Computed values

formula	symmetry	theory	lowest optical phonon frequency at Γ (imaginary shown as negative) [cm^-1]
Sb4Se3Te3	C2/m	SevenNet-0 (machine-learned potential)	-40.73